Q: What does HSE06 ΔSCF on r2SCAN+rVV10 geometries give for a surface Hf atom (bonded to 6 O, and to O of the adsorbate; 1.7 Å below the adsorbate-free surface's top heavy atom; one of 3 alike) beside intact adsorbed dicobalt hexacarbonyl tert-butylacetylene on hydroxylated (-111) surface of monoclinic HfO2 with 2.3 terminal and 2.3 bridging OH groups per nm² (adsorption density 0.76 nm⁻²) (remark: its lab check passed, but had no case like this; less sure, as electrons probably drifted into a level that the hole pulls down; less sure for a transition metal in a compound)?
A: The Hf 4f7/2 chemical shift referenced to the substrate's own Hf 4f7/2 line is 0.33 eV.